- ErCu3S3 (space group R-3), (11-26) surface: r2SCAN surface energy 0.54 J m-2